{"compound": "Ni5Ga", "space_group": "C2/m", "method": "DFT-r2SCAN", "Ni 3d orbital occupancy per atom": 8.8, "DOS-weighted average of E − E_F over occupied Ni 3d states [eV]": -2.09, "Ga 4s orbital occupancy per atom": 1.3, "DOS-weighted average of E − E_F over occupied Ga 4s states [eV]": -7.84, "Ga 4p orbital occupancy per atom": 2.7, "DOS-weighted average of E − E_F over occupied Ga 4p states [eV]": -4.38}
{"compound": "PdIn5S8", "space_group": "F-43m", "method": "r²SCAN with spin–orbit coupling", "orbital magnetic moment of palladium with spins along the a axis [μB]": 0.132}
{"compound": "Ca6PtAs2", "space_group": "P-62m", "method": "r²SCAN+rVV10", "density of states at the Fermi level with spin-orbit coupling [per eV per atom]": 0.45}
{"compound": "KBeMnS3", "space_group": "Cmcm", "method": "r²SCAN shifted to the HSE06 gap", "calculated energy difference ΔE (absorption onset minus band gap) [eV]": 0.96, "direct optical absorption onset E_onset at 10 μm⁻¹ [eV]": 2.38, "linear absorption coefficient (direct transitions, 589 nm) [per μm]": 0.31, "ideal solar conversion efficiency of a 0.5 micron thick PV cell without phonon-assisted absorption [%]": 14.6}
{"compound": "Rb2UPu2S6", "space_group": "C2/m", "method": "r²SCAN+rVV10", "net magnetization [μB/atom]": 0.0}
{"compound": "La3Rh2AgIn3", "space_group": "P-62m", "method": "DFT-r2SCAN", "unscreened Drude plasma energy [eV]": 3.50, "lowest principal unscreened plasma frequency [eV]": 2.48, "first (lowest) plasmon energy [eV]": 11.88, "localised surface plasmon Q factor (−ε_1/ε_2) for 633 nm light": 0.03, "fraction of incident sunlight absorbed by an opaque specimen [%]": 42, "T_vis of a 10 nm film [%]": 24}
{"compound": "WRh4Pt4", "space_group": "I4/mmm", "method": "DFT-r2SCAN", "volume [Å3/atom]": 15}
{"compound": "BaSm2S4", "space_group": "Pnma", "method": "r²SCAN+rVV10", "heat of formation [eV/atom]": -2.5}
{"compound": "C14H13N3O8", "space_group": "P-1", "method": "r²SCAN+rVV10", "ΔE(VB1–VB2) [eV]": 0.07}
{"compound": "LaNiPtSn2", "space_group": "P4/nmm", "method": "DFT-r2SCAN", "nearest-neighbour bond length d(Ni–Sn) [Å]": 2.49, "nearest-neighbour bond length d(Pt–Sn) [Å]": 2.70, "nearest-neighbour bond length d(La–Pt) [Å]": 3.40}
{"compound": "ScZn2Si", "space_group": "P4/mmm", "method": "DFT-r2SCAN", "average Bader charge of Sc [e]": 1.43, "average Bader charge of Zn [e]": -0.22, "average Bader charge of Si [e]": -0.99}
{"compound": "Ni2RhTe6", "space_group": "P-31m", "method": "r²SCAN+rVV10", "heat of formation [eV/atom]": -0.3}
{"compound": "Sc2AuZn", "space_group": "P4/mmm", "method": "DFT-r2SCAN", "mean atoms-in-molecules (AIM) basin volume for Sc [Å3]": 11.6, "mean atoms-in-molecules (AIM) basin volume for Au [Å3]": 29.7, "mean atoms-in-molecules (AIM) basin volume for Zn [Å3]": 22.7}
{"compound": "V2Cu", "space_group": "P2_1/m", "method": "DFT-r2SCAN", "46 component of the elastic stiffness tensor in Voigt notation [GPa]": 10.0}
{"compound": "Zr", "space_group": "R-3m", "method": "DFT-r2SCAN", "unscreened Drude plasma energy [eV]": 4.36, "lowest principal unscreened plasma frequency [eV]": 3.95, "first (lowest) plasmon energy [eV]": 9.41, "localised surface plasmon Q factor (−ε_1/ε_2) for 633 nm light": 0.09, "fraction of incident sunlight absorbed by an opaque specimen [%]": 36, "T_vis of a 10 nm film [%]": 19}
{"compound": "La8CuAl2", "space_group": "C2/m", "method": "DFT-r2SCAN", "heat of formation [eV/atom]": -0.2}